{"formula": "Fe2 Ni1 Pt1", "sg": "P2/m, monoclinic", "xc": "PBE", "average volume per atom [Å3/atom]": 12.8}
{"formula": "Bi1 O6 Sc2 Ti1", "sg": "R3, rhombohedral", "xc": "PBE", "highest spin magnetic moment among all atomic sites [μ_B]": 0.333}
{"formula": "hcp Cu", "xc": "PBEsol", "bulk modulus B [GPa]": 164, "experiment": "Cu (Fm-3m): bulk modulus = 142 GPa (isothermal)"}
{"formula": "Mo2 N7 W5", "sg": "P-6m2, hexagonal", "case": "+1% uniaxial strain along [0001]", "xc": "PBEsol", "D(E) averaged from about 0.4 eV below to about 0.4 eV above EF [states/eV per atom]": 0.525, "strain energy [meV per atom]": 1.742, "stress along the uniaxial loading direction (positive for tension) [GPa]": 5.492}
{"formula": "Al2 In5 Sb7", "sg": "R3m, rhombohedral", "xc": "PBE", "average volume per atom [Å3/atom]": 34.9}
{"formula": "Cs5 I6 Rb1", "sg": "P-3m1, trigonal", "xc": "PBEsol", "remark": "without LO-TO splitting", "highest optical phonon frequency at Γ [cm⁻¹]": 87}
{"formula": "La6ZnGeC2", "sg": "P4/mmm", "xc": "PBEsol", "average volume per atom [Å3/atom]": 26.4}
{"formula": "In2GaAlO6", "sg": "P-6m2", "case": "+3% uniaxial strain along [11-20]", "xc": "LDA", "strain energy [meV per atom]": 5.744, "stress along the uniaxial loading direction (positive for tension) [GPa]": 5.603}